At the DD-PBE0 on HSE06 geometries level, a substitutional Fe impurity at the Ga site adjacent to a substitutional O impurity at the N site (FeGa–ON) in wurtzite GaN (charge +1, spin 5/2, about Cs symmetry, nucleus: Ga with 4 N at 1.94 to 1.95 Å, 3.2 Å from the atom with the most spin) shows a ⁶⁹Ga quadrupole coupling constant of -3.83 MHz and a spin-up minus spin-down electron count in the atom's Voronoi cell of 0.013 electrons.
At the HSE06 level, a substitutional Ga impurity at the Mg site adjacent to a substitutional N impurity at the O site (GaMg–NO) in MgO in Fm-3m, no. 225 (charge +1, spin 1/2, about C2v symmetry, nucleus: Ga with 1 N at 1.99 Å and 5 O at 2.02 to 2.06 Å, part of the defect, 1.99 Å from the atom with the most spin) shows a ⁶⁹Ga quadrupole coupling constant of -23.3 MHz, a η_EFG of 0.08, a spin-up minus spin-down electron count in the atom's Voronoi cell of -0.006 electrons, a s-projected spin magnetization within the atom's PAW sphere of -0.006 electrons, a site-projected net spin of p character (PAW sphere) of -0.008 electrons and an atomic d spin population ρ_d (PAW sphere) of 0.002 electrons.